Computed values

formula & symmetry & system & functional & electron effective mass m* [m_e] \\
\hline
SrInAlO4 & R3m & on the lattice of CaInAlO4 & PBE & 0.33 \\
LaBiAl2O6 & R32 & +1.5% biaxial strain in the (0001) plane & r2SCAN & 0.34 \\